Computed values

MgGa2 in P63/mmc, (10-10) surface, ending in Ga over Ga by r2SCAN => E_vac − EF 4.5 eV
low-temperature monoclinic barium bismuth oxide (001) in P2_1/c, monoclinic, top layer 2 O, then 2 Bi by r2SCAN => E_vac − EF 4.6 eV
Pd3 Rh1 Y4 (011) in Pmm2, orthorhombic, top layer half a plane of Y, then Pd, Pd, Y and Y by r2SCAN => E_vac − EF 3.6 eV
Cu4CdZnSn2S8 in P-42m, (110) surface, ending in CdZnSn2S4 over Cu4S4 by r2SCAN => E_vac − EF 5.3 eV
S1 Se2 Y4 (10-11) in R-3m, rhombohedral, top layer half a plane of S, then Y by r2SCAN+rVV10 => E_vac − EF 3.2 eV
distrontium rhodate (001) in I4_1/acd, tetragonal, top layer O, then Sr by r2SCAN => E_vac − EF 2.9 eV
B4 Rh8 Zn5 (110) in Cmmm, orthorhombic, top layer Zn, then B by r2SCAN => E_vac − EF 4.3 eV
CaCu3O4 in Pm-3n, (111) surface, ending in half a plane of Ca over Cu3O4 by r2SCAN => E_vac − EF 4.3 eV
Er1 Pd1 Tl1 (10-10) in P-62m, hexagonal, top layer half a plane of Er1 Pd1 Tl1, then Tl by r2SCAN => E_vac − EF 3.9 eV
UIrSi3 in I4mm, (001) surface, ending in U over Si by r2SCAN => E_vac − EF 3.4 eV
Ca1 La1 Sb4 (110) in Cmmm, orthorhombic, top layer half a plane of LaSb2, then CaSb2 by r2SCAN+rVV10 => E_vac − EF 3.9 eV
NdAu3Al7 in R-3c, (0001) surface, ending in 3 Al over Nd by r2SCAN => E_vac − EF 3.7 eV
Ga1 Hf3 Sb2 Zr3 (11-20) in P-62m, hexagonal, top layer Hf, then 2 Zr by r2SCAN => E_vac − EF 3.6 eV
Nb4 O6 Sr1 (001) in P4/mmm, tetragonal, top layer 2 O, then Nb by r2SCAN => E_vac − EF 3.0 eV
Hf5 Te4 (100) in I4/m, tetragonal, top layer Te, then Hf by r2SCAN => E_vac − EF 3.4 eV
Hf2In in I4/mmm, (001) surface, ending in Hf over Hf by r2SCAN => E_vac − EF 4.1 eV